Computed values

Task: estimate the r²SCAN result for Ba2SbAs3Bi2 (space group P1, triclinic) (remark: doubtful: the gap is so narrow that the bands may be inverted).
Answer: directionally averaged hole effective mass (harmonic mean) 0.795 m0

Task: estimate the HSE06+D3(BJ) result for Ca3CdF4Cl4 (space group Pm, monoclinic).
Answer: directionally averaged hole effective mass (harmonic mean) 2.171 m0, Hill shear modulus 14.35 GPa, polycrystalline Young's modulus (Hill) 36.78 GPa, largest normal-mode wavenumber at the simulation cell's Brillouin-zone center 371.7 1/cm, energy relative to the composition-weighted average of CdFCl and CaFCl in their R-3m forms -5.325 meV per atom and ν (Hill average) 0.281

Q: What does PBEsol give for AuBr (space group I41/amd, tetragonal) (on the lattice of AuCl)?
A: The directionally averaged hole effective mass (harmonic mean) is 0.172 m0.

Q: What does mTASK give for SrCdH2O2F2 (space group Pm) (remark: doubtful)?
A: The directionally averaged hole effective mass (harmonic mean) is 3.315 m0.

Q: What does PBEsol give for NaSr2LaSe4 (space group P2/m, monoclinic)?
A: The directionally averaged hole effective mass (harmonic mean) is 0.613 m0, the Hill shear modulus is 26.71 GPa, the polycrystalline Young's modulus (Hill) is 66.86 GPa, the ν (Hill average) is 0.252 and the longitudinal sound velocity v_l (polycrystalline) is 4.119 km/s.

Task: estimate the PBEsol result for Rb3BiSe4 (space group I-43m).
Answer: directionally averaged hole effective mass (harmonic mean) 1.605 m0, elastic tensor component C11 28.75 GPa, elastic tensor component C12 5.13 GPa and elastic tensor component C44 -1.11 GPa

Q: What does PBEsol give for BGaAl3As5 (space group Imm2, orthorhombic)?
A: The directionally averaged hole effective mass (harmonic mean) is 0.207 m0, the Hill shear modulus is 45.56 GPa, the polycrystalline Young's modulus (Hill) is 114.7 GPa, the ν (Hill average) is 0.259 and the H_V (empirical estimate) is 6.880 GPa.

Task: estimate the vdW-DF-C09 result for InAl5GaP4Sb3 (space group Cm, monoclinic).
Answer: directionally averaged hole effective mass (harmonic mean) 0.325 m0

Task: estimate the HSE06+D3(BJ) result for N2IBrCl2 (space group P-1, triclinic) (remark: doubtful).
Answer: directionally averaged hole effective mass (harmonic mean) 1.374 m0

Q: What does TASK give for Be2PAt (space group I-42d, tetragonal)?
A: The directionally averaged hole effective mass (harmonic mean) is 0.355 m0.

Q: What does PBEsol give for TiSiC2 (space group P-4m2, tetragonal)?
A: The directionally averaged hole effective mass (harmonic mean) is 1.191 m0, the Hill shear modulus is 57.20 GPa, the polycrystalline Young's modulus (Hill) is 156.0 GPa, the elastic tensor component C11 is 359.9 GPa and the elastic tensor component C12 is 67.09 GPa.

Task: estimate the r²SCAN result for Cs2SrZn2SeS3 (space group Cm) (remark: doubtful).
Answer: directionally averaged hole effective mass (harmonic mean) 0.871 m0

Task: estimate the MN12-L result for ScGaAlN3 (space group I4mm, tetragonal).
Answer: directionally averaged hole effective mass (harmonic mean) 0.400 m0

Q: What does AM05 give for CdAl4As4S (space group R3m, rhombohedral)?
A: The directionally averaged hole effective mass (harmonic mean) is 0.282 m0.

Q: What does PBEsol+D3(BJ) give for H5NI2 (space group Imm2, orthorhombic)?
A: The directionally averaged hole effective mass (harmonic mean) is 0.992 m0, the Hill shear modulus is 5.76 GPa, the polycrystalline Young's modulus (Hill) is 15.44 GPa and the ν (Hill average) is 0.340.

Task: estimate the LDA result for GaAl2As2Sb (space group I-4m2, tetragonal).
Answer: directionally averaged hole effective mass (harmonic mean) 0.161 m0, Hill shear modulus 37.28 GPa, polycrystalline Young's modulus (Hill) 94.62 GPa, elastic tensor component C11 125.5 GPa and elastic tensor component C12 27.89 GPa

Task: estimate the PBEsol result for Sn3N4 (space group Pnma) (remark: doubtful).
Answer: directionally averaged hole effective mass (harmonic mean) 0.730 m0

Q: What does r²SCAN give for K2Mg3GeP4 (space group C222) (remark: doubtful)?
A: The directionally averaged hole effective mass (harmonic mean) is 0.793 m0.

Task: estimate the SOGGA result for PbTa2O6 (space group P4/mmm, tetragonal) (remark: doubtful).
Answer: directionally averaged hole effective mass (harmonic mean) 1.030 m0

Q: What does r2SCAN-L give for Ba2AgAuO4 (space group C2/m) (remark: doubtful)?
A: The directionally averaged hole effective mass (harmonic mean) is 1.515 m0.

Q: What does r2SCAN+rVV10 give for PbP2Te4 (space group R-3m, rhombohedral) (remark: doubtful)?
A: The directionally averaged hole effective mass (harmonic mean) is 0.294 m0.

Task: estimate the r2SCAN+D3(BJ) result for Ba2GeSiN4 (space group I-4, tetragonal).
Answer: directionally averaged hole effective mass (harmonic mean) 1.026 m0

Task: estimate the vdW-DF3-opt1 result for Ba2YAgO4 (space group P4/mmm).
Answer: directionally averaged hole effective mass (harmonic mean) 0.807 m0, elastic tensor component C11 172.3 GPa, elastic tensor component C12 33.64 GPa, elastic tensor component C13 32.30 GPa and elastic tensor component C33 206.0 GPa

Task: estimate the PBEsol result for Sr2TaNO3 (space group Cmcm, orthorhombic) (remark: doubtful).
Answer: directionally averaged hole effective mass (harmonic mean) 0.436 m0

Task: estimate the HSE06 result for Bi3SbS4O4 (space group Amm2).
Answer: directionally averaged hole effective mass (harmonic mean) 0.774 m0

Task: estimate the rev-vdW-DF2 result for Li2SnSSe2 (space group Imm2, orthorhombic).
Answer: directionally averaged hole effective mass (harmonic mean) 0.927 m0

Task: estimate the MVS result for MgRuSi2O6 (space group C2/m, monoclinic).
Answer: directionally averaged hole effective mass (harmonic mean) 2.209 m0

Task: estimate the r2SCAN+D3(BJ)-ATM result for Bi3SbO2Se4 (space group Cm, monoclinic).
Answer: directionally averaged hole effective mass (harmonic mean) 0.688 m0

Q: What does r²SCAN give for CsNaSeF6 (space group P312, trigonal) (remark: doubtful)?
A: The directionally averaged hole effective mass (harmonic mean) is 5.330 m0.

Task: estimate the PBEsol result for BeCd4Se5 (space group R3m).
Answer: directionally averaged hole effective mass (harmonic mean) 0.206 m0, Hill shear modulus 16.08 GPa, polycrystalline Young's modulus (Hill) 43.90 GPa, elastic tensor component C11 73.03 GPa and elastic tensor component C12 41.75 GPa

Q: What does LDA give for PtSBr2 (space group P21/m, monoclinic)?
A: The directionally averaged hole effective mass (harmonic mean) is 1.226 m0.

Q: What does TM give for Ge4SnSe3Te2 (space group R3m, rhombohedral)?
A: The directionally averaged hole effective mass (harmonic mean) is 0.345 m0.